Calculated properties

| Compound | Space group | Case | Theory | Remark | Result |
|---|---|---|---|---|---|
| orthorhombic TiPt3Ag2 | Cmmm | - | WC | - | DOS within ~0.2 eV of EF 0.443 states/eV per atom |
| cubic PtAg3 | Pm-3m | under +2.4% shear between [001] and [110] | optB86b-vdW | - | DOS within ~0.2 eV of EF 0.276 states/eV per atom; mean Fermi velocity ⟨vF⟩ 8.708 10⁵ m/s; ΔE vs. the undeformed cell 1.560 meV atom⁻¹; shear stress 1.376 GPa |
| monoclinic In2Zr2Se3S3 | Pm | (001) in-plane biaxial strain of +3%, no out-of-plane cell relaxation | HSE06 | - | DOS within ~0.2 eV of EF 0.585 states/eV per atom; ΔE vs. the undeformed cell 9.678 meV atom⁻¹; direction-averaged in-plane stress σip (positive for tension) 0.578 GPa |
| trigonal NbMo2CrN4 | P3m1 | - | SCAN | - | DOS within ~0.2 eV of EF 0.525 states/eV per atom |
| orthorhombic CaCuO2 | Cmmm | biaxially strained by +3% in the (010) plane | PBEsol | - | DOS within ~0.2 eV of EF 0.270 states/eV per atom; ΔE vs. the undeformed cell 16.75 meV atom⁻¹; direction-averaged in-plane stress σip (positive for tension) 7.373 GPa |
| ZrAl3-type Pd3In | I4/mmm | - | vdW-DF2 | doubtful: the average over energy may be far from the value at the Fermi level itself, and can even change the other way | DOS within ~0.2 eV of EF 0.361 states/eV per atom |
| Zr2Ta3NbN2 | P4mm | - | r²SCAN+SOC | - | DOS within ~0.2 eV of EF 0.613 states/eV per atom |
| tetragonal Ce2FeNiN | P4/mmm | - | rMS-RPBEl | - | DOS within ~0.2 eV of EF 1.817 states/eV per atom |
| Nb2MoRu | P4/mmm | - | r2SCAN | - | DOS within ~0.2 eV of EF 0.418 states/eV per atom; shear modulus (VRH average) 98.95 GPa; VRH-averaged elastic modulus E 260.8 GPa; elastic stiffness c11 423.0 GPa; elastic stiffness c12 155.7 GPa; elastic stiffness c13 139.7 GPa |
| tetragonal Sc2TiPd | P4/mmm | in the unit cell of Sc2ZrPd | N12-SX | doubtful | DOS within ~0.2 eV of EF 0.790 states/eV per atom; mean Fermi velocity ⟨vF⟩ 4.153 10⁵ m/s |
| trigonal Pt2NiCuAl6 | P3m1 | - | optB88-vdW | - | DOS within ~0.2 eV of EF 0.197 states/eV per atom |
| MgInSnSb | P4mm | - | BLYP | - | DOS within ~0.2 eV of EF 0.383 states/eV per atom; mean Fermi velocity ⟨vF⟩ 8.341 10⁵ m/s |